With HSE06 + spin-orbit coupling, we obtain for n-type carriers in BiCuW2O8 (P-1) a S at carrier concentration 1e+18 cm⁻³ and T = 900 K of -721 uV/K, a S at carrier concentration 1e+19 cm⁻³ and T = 900 K of -523 uV/K, a S at carrier concentration 1e+20 cm⁻³ and T = 900 K of -326 uV/K and a S at carrier concentration 1e+21 cm⁻³ and T = 900 K of -138 uV/K.

Calculations on Zn3TeS2 (Cc) with r2SCAN meta-GGA yield a stiffness coefficient c11 of 117 GPa, a stiffness coefficient c12 of 45.9 GPa, a stiffness coefficient c13 of 36.5 GPa, a stiffness coefficient c22 of 117 GPa, a stiffness coefficient c23 of 37.5 GPa and a stiffness coefficient c33 of 124 GPa.

With r2SCAN+U and HSE06, we obtain for nickel cobalt cyclotetraphosphate (C2/c) a largest ω_LO among the polar modes of 1371 cm^-1.

Calculations on ThGa2 (I41/amd) with HSE06 + spin-orbit coupling yield an intrinsic S at T = 300 K (DOS scattering model) of -15 uV/K, an intrinsic S at T = 600 K (DOS scattering model) of 13 uV/K and an intrinsic S at T = 900 K (DOS scattering model) of 27 uV/K.